Simulation summary

According to TM, L12 AgCu<sub>3</sub>(111) (Pm-3m) (4.3 Å thick film) (remark: doubtful: it includes the strain energy of another functional's geometry) has a surface energy γ of 1.62 J/m^2.